| Formula | System | Theory | Remark | Hf 4f7/2 CLS relative to the substrate component [eV] | Hf 4f7/2 core-level shift excluding final-state screening, relative to the same line of the substrate [eV] | Hf 4f7/2 core-level shift from the substrate line (final-state part only) [eV] |
|---|---|---|---|---|---|---|
| bare monoclinic HfO2(-111) | surface Hf atom (bonded to 6 O, and to Cl of the adsorbate; 1.3 Å below the adsorbate-free surface's top heavy atom; one of 4 alike) beside reacted SiCl4 (split into Cl3Si (on Hf and O) and Cl (on Hf)), coverage 0.76 per nm² | r2SCAN ΔSCF on r2SCAN+rVV10 geometries | its lab check passed, but had no case like this; other products may be lower; less sure for a transition metal in a compound | 0.13 | 0.10 | 0.03 |